Calculated properties

WRuAg$_{2}$ (#40)
functional: r2SCAN meta-GGA
average volume per atom: 16.3 Å3/atom

VIrAl$_{2}$ (#123)
functional: PET-OMAD-S (machine-learned potential)
average volume per atom: 13.9 Å3/atom

Al$_{2}$SiSe (#122)
functional: DFT-LDA
average volume per atom: 22.8 Å3/atom

In2Ga2NSb3 (Pmm2)
functional: DFT (PBEsol)
average volume per atom: 25.8 Å3/atom

ordered ZnS$_{0.25}$Se$_{0.75}$ (#8)
functional: PBE0+SOC
average volume per atom: 22.3 Å3/atom

LiN$_{3}$ (#166)
functional: DFT-LDA
average volume per atom: 10.2 Å3/atom

TiAuZnAl (#47)
functional: BLYP
average volume per atom: 16.8 Å3/atom

ZnBiI (#63), +1.6% uniaxial strain along [001]
functional: rVV10
average volume per atom: 37.0 Å3/atom

Y$_{4}$Se$_{3}$OF$_{4}$ (#107)
functional: r2SCAN meta-GGA
average volume per atom: 17.6 Å3/atom

RhBiS (#198)
functional: SCAN
average volume per atom: 19.5 Å3/atom

Mg$_{5}$CdTe$_{2}$SSe$_{3}$ (#25)
functional: HSE06 hybrid DFT
average volume per atom: 22.3 Å3/atom

LiMgInO3 (Imm2)
functional: r2SCAN meta-GGA
average volume per atom: 10.2 Å3/atom